BaInSbF(100) surface (P4/nmm) | r²SCAN+rVV10 | workfunction 3.24 eV
TiGeO4 (P21212) | r²SCAN+rVV10 | incompressibility 251 GPa
Be3Si3O6N2 (R3) | r2SCAN | mean atomic volume 9.3 Å³ per atom
KTlIn2Se4 (I422) | r²SCAN+rVV10 | mean atomic volume 27.8 Å³ per atom
PbGeTeS (R3m) | r²SCAN+rVV10 | magnetic moment 0.00 μ_B/atom
Ti4NbC3N2 (Immm), (150) surface | r2SCAN | workfunction 3.39 eV
La2Ti4O11 (P63/m) | HSE06, on the structure from r²SCAN | HSE06 electronic dielectric constant 5.54
Na12Sr2Ca(CN2)9 (P-3m1) | r2SCAN | density 2.49 g/cm3 | energy relative to competing phases -11 meV atom⁻¹ | cohesive energy 4.85 eV per atom
ordered ZnTe0.8Se0.2 (P3m1) | MPB, on r²SCAN+rVV10 with the gap of HSE06 | min. pitch of two adjacent waveguides operating at 1550 nm 1427 nm
Cd2TeO5 (Cmcm) | r2SCAN | magnetic moment 0.00 μ_B/atom
V3(O2)F13 (C2) | r²SCAN+U+rVV10 | mean atomic volume 14.9 Å³ per atom
BiVO4 (bismuth vanadate) (C2) | r2SCAN | E_form -2.06 eV per atom
PbMo3Te3 (Imma) | r²SCAN+rVV10 | mean atomic volume 27.6 Å³ per atom
V3GeC (Cmcm) | r2SCAN | density 6.63 g/cm3 | energy relative to competing phases -5 meV atom⁻¹ | cohesive energy 5.63 eV per atom | electronic DOS g(E_F) 0.55 per eV per atom
InO (indium monoxide) (I4/mmm), temperature: 300 | Boltzmann equation in the hybrid HSE06 | HSE06-BTE ⟨κ_l⟩ at room temperature 22.69 W/mK | smallest eigenvalue of κ_lat (HSE06, phonon BTE, T = 300 K) 20.24 W/mK | max-to-min anisotropy ratio of the phonon thermal conductivity at room temperature from HSE06 BTE calculations 1.18 | mode-averaged relative phonon linewidth ⟨Γ/ω⟩ (HSE06 + BTE, 300 K) 2.08 % | relative coherence contribution to the lattice thermal conductivity at room temperature (BTE, HSE06) 1.14 %
Be4Zn3B12 (Pm-3n) | r2SCAN | density 3.37 g/cm3 | energy relative to competing phases 376 meV atom⁻¹ | cohesive energy 4.65 eV per atom | electronic DOS g(E_F) 0.19 per eV per atom